r2SCAN meta-GGA run on La8RuGa2 (C2/m) finished: formation energy = -0.3 eV/atom
r2SCAN+U run on monoclinic ZnMnO₅P (C2/c) finished: formation energy = -2.2 eV/atom
r2SCAN meta-GGA run on tetragonal BYF (I4̄2m) finished: formation energy = -4.3 eV/atom
r2SCAN+rVV10 run on monoclinic YCeRb₂Se₄ (P2/m) finished: formation energy = -2.0 eV/atom
r2SCAN+U run on tetragonal PuPaO₄ (I4₁/amd) finished: formation energy = -4.0 eV/atom
r2SCAN+rVV10 run on PbCPH6Cl3 (Pm) finished: formation energy = -0.6 eV/atom
r2SCAN+rVV10 run on monoclinic Hg₂SiF₅ (Cm) finished: formation energy = -2.5 eV/atom
r2SCAN meta-GGA run on rhombohedral Co₉Mg₂La (R3̄m) finished: formation energy = 0.0 eV/atom
r2SCAN+rVV10 run on triclinic C₁₁H₁₃Br₂N₃Ni (P1̄) finished: formation energy = -0.1 eV/atom
r2SCAN meta-GGA run on cubic Al₂Nb₃C (P4₁32) finished: formation energy = -0.6 eV/atom
r2SCAN meta-GGA run on tetragonal SnScY₂C (P4/mmm) finished: formation energy = -0.8 eV/atom
r2SCAN meta-GGA run on cubic InZnBa₂ (Fm3̄m) finished: formation energy = -0.3 eV/atom
r2SCAN meta-GGA run on cubic GaCuIrMn (F4̄3m) finished: formation energy = -0.3 eV/atom
r2SCAN meta-GGA run on orthorhombic MnZr₃N (Cmcm) finished: formation energy = -0.8 eV/atom
r2SCAN+U+rVV10 run on monoclinic VSn₂NaCl₈ (P2/m) finished: formation energy = -1.4 eV/atom
r2SCAN+rVV10 run on monoclinic ZnRbBrCl₂ (P2₁/m) finished: formation energy = -1.7 eV/atom